Calculated properties

formula & system & functional & remark & shortest Ru–Al bond [Å] & largest bonded Ru–Al distance [Å] & lower end of the Ru–Ru bond-length range [Å] & maximum Ru–Ru bond length [Å] & bond length between surface Ru and adsorbate Si [Å] \\
\hline
clean RuAl(110) slab & surface Ru atom (bonded to 6 Al and 4 Ru, and to Si of the adsorbate; 0.1 Å below the adsorbate-free surface's top heavy atom) beside intact adsorbed SiF4, at a coverage of 1.00/nm² & r²SCAN+rVV10 & partly dissociated, with a bond stretched by over 18%; at best metastable, as a reacted form is lower & 2.57 & 2.62 & 2.86 & 3.06 & 2.37 \\